compound; symmetry; case; method; result
Nb2CrRuN2; P4mm; -; MACE-MPA-0 (machine-learned potential); enthalpy of formation -0.65 eV atom⁻¹
rhombohedral MnFe2Ni intermetallic; R-3m, #166; (11-20) surface plane, t_film = 3.6 Å; HISS; "density of states N(E) averaged over approximately E_F ± 0.2 eV 0.183 states/eV per atom; spin polarisation in the vicinity of the Fermi level 15.80 %; largest local spin magnetic moment μ_spin 4.163 μB"